AuGaTe₂ (I4/mcm)
functional: DFT (LDA)
remark: doubtful: it includes the strain energy of another functional's geometry
energy of formation: 0.17 eV/atom

MnRh (Pm-3m)
functional: DFT-PBEsol
energy of formation: -0.06 eV/atom

Ti₃C₂ MXene (P6₃/mmc)
functional: PET-OMat-S (machine-learned potential)
energy of formation: -0.74 eV/atom

AlB₅N₆ (P6̄m2)
functional: SevenNet-l3i5+D3(BJ) (machine-learned potential)
energy of formation: -0.76 eV/atom

BaPbZr₂O₆ (Pmm2)
functional: DFT-PBEsol
energy of formation: -2.98 eV/atom

Ni5Te8 (P-3m1)
functional: DFT-PBE
energy of formation: -0.22 eV/atom

Na₂As₂SnS₆ (P3̄)
functional: DFT-PBEsol
energy of formation: -0.56 eV/atom

Ba₃Zr₂NbO₉ (P4/mmm)
functional: DFT-PBEsol
energy of formation: -3.27 eV/atom